Formula & System & Functional & Remark & Result \\
\hline
half-monolayer (2×1) phase of O in triply coordinated sites on Mo(110) & C atom (bonded to H and 2 C) of intact adsorbed acetylacetone (enol), adsorption density 0.89 nm⁻² & RPBE ΔSCF on r2SCAN+rVV10 geometries & not checked against measurements; at best metastable, as a reacted form is lower & core-level C 1s binding-energy shift (relative to C bonded to H and 2 C in gaseous Hacac, after adding the adsorbate-free surface's work function) -0.89 eV \\
bare α-Al2O3(0001) & C atom (in C3H9Si; bonded to 3 H and Si; C-Si 1.85 Å; one of 2 alike) of the adsorbed product of the step SiMe3Cl → SiMe3* + Cl*, coverage 0.73 per nm² & r2SCAN ΔSCF on r2SCAN+rVV10 geometries & not checked against measurements; the product may have lower forms & ΔE$_{B}$(C 1s) relative to C bound to one Si and 3 H in gaseous (CH3)3SiCl -1.78 eV; initial-state part of the C 1s shift (relative to C bonded to 3 H and Si in gaseous SiMe3Cl) -0.82 eV; final-state (screening) part of the C 1s shift (relative to C bonded to 3 H and Si in gaseous SiMe3Cl) -0.96 eV \\
(2×2)-O/Ru(0001) (0.25 ML, hcp hollow) & C atom (in C2H6Al; bonded to 3 H and Al) of reacted AlMe3 (split into C2H6Al (on O and Ru) and CH3 (on Ru)), adsorption density 0.99 nm⁻² & r2SCAN ΔSCF on r2SCAN+rVV10 geometries & not checked against measurements; other products may be lower & C 1s core-level shift with respect to C bound to 3 H and Al in gaseous TMA, after addition of the adsorbate-free surface work function -0.79 eV; initial-state part of the C 1s shift (relative to C bonded to 3 H and Al in gaseous AlMe3, after adding the adsorbate-free surface's work function) 0.98 eV; final-state (screening) part of the C 1s shift (relative to C bonded to 3 H and Al in gaseous AlMe3, after adding the adsorbate-free surface's work function) -1.77 eV \\
hydroxylated m-HfO$_{2}$($\bar{1}$11) with terminal and bridging OH coverages of 2.3 and 2.3 nm⁻² & C atom (bonded to 2 H and 2 C) of intact adsorbed Si(nPr)(OMe)3, adsorption density 0.76 nm⁻² & r2SCAN ΔSCF on r2SCAN+rVV10 geometries & not checked against measurements & core-level C 1s binding-energy shift (relative to C bonded to 2 H and 2 C in gaseous Si(nPr)(OMe)3) -1.24 eV; initial-state part of the C 1s shift (relative to C bonded to 2 H and 2 C in gaseous Si(nPr)(OMe)3) -0.11 eV; final-state (screening) part of the C 1s shift (relative to C bonded to 2 H and 2 C in gaseous Si(nPr)(OMe)3) -1.13 eV \\
non-crystalline SiO$_{2}$ carrying 4.1 OH per nm² of surface & C atom (in C2H4O; bonded to 3 H and C) of reacted MeCHO (inserted into a surface Si-O bond), adsorption density 0.69 nm⁻² & r2SCAN ΔSCF on r2SCAN+rVV10 geometries & not checked against measurements; one small patch, and a learned potential made the glass; the surface is metastable, as it has a lower form; other products may be lower & core-level C 1s binding-energy shift (relative to C bonded to 3 H and C in gaseous MeCHO) -1.01 eV; initial-state part of the C 1s shift (relative to C bonded to 3 H and C in gaseous MeCHO) -0.07 eV; final-state (screening) part of the C 1s shift (relative to C bonded to 3 H and C in gaseous MeCHO) -0.94 eV \\
H-terminated Si(100)-(2×1) (one H per dimer atom) & C atom (in C10H24MoN3; bonded to 3 H and N; one of 2 alike) of the adsorbed product of the step Si-H* + Mo(NtBu)2(NMe2)2 → Si-Mo(NtBu)2(NMe2)* + HNMe2, adsorption density 0.85 nm⁻² & HSE06 ΔSCF on r2SCAN+rVV10 geometries & not checked against measurements; the product may have lower forms & core-level C 1s binding-energy shift (relative to C bonded to 3 H and N in gaseous Mo(NtBu)2(NMe2)2) -0.14 eV \\
bare TiN(100) & C atom (bonded to 3 H and C; 2.8 Å above the adsorbate-free surface's top heavy atom; one of 2 alike) of intact adsorbed tBuCOOH, coverage 0.86 per nm² & PBEsol ΔSCF on r2SCAN+rVV10 geometries & not checked against measurements; at best metastable, as a reacted form is lower; the hole is probably overscreened in this small cell & core-level C 1s binding-energy shift (relative to C bonded to 3 H and C in gaseous tBuCOOH, after adding the adsorbate-free surface's work function) -2.09 eV \\
model 4 of the polar SiO$_{2}$/4H-SiC interfaces & C atom (bonded to 4 Si at 1.85 to 1.90 Å; 2.6 Å from the defect's centre; 1.4 Å into the 4H-SiC from the interface at the Si face (0001) of 4H-SiC) at a C dangling bond (backed by three Si, a C adatom on the hollow site) (charge 0; spin moment 1 μB; 0.4 Å into the amorphous SiO2 from the interface at the Si face (0001) of 4H-SiC) in a stack & HSE06 ΔSCF & atoms' shifts narrowly missed their lab check; one small model of the interface; the mean of any spin-split line & C 1s core-level shift relative to the same atom in the defect-free structure 0.07 eV \\